Q: What does HISS give for Ga substituting for Si near the a-SiO2/a-InGaZnO4 interface (1.8 Å into the amorphous SiO2 from interface 2, at a site bonded to 4 O) (remark: one site in one model; a metastable level in HSE06; involves a charge at which the stack's own anions bond to each other; not converged with the cell's size; the same calculation in HSE06 missed its lab check)?
A: The transition level above valence band of amorphous InGaZnO4 (+1/0) is 1.45 eV.

Task: estimate the TASK result for V_O + N near the interface of a-Al2O3 on a-InGaZnO4 (5.1 Å into the amorphous Al2O3 from interface 2) (remark: one site in one model; the defect moves or rebonds away from this site; a nearby site is lower; a lower state of another sort isn't counted; includes a wider rearrangement of the stack; an unsure charge correction; the same calculation in HSE06 missed its lab check).
Answer: transition level above valence band of amorphous InGaZnO4 (+4/0) 1.40 eV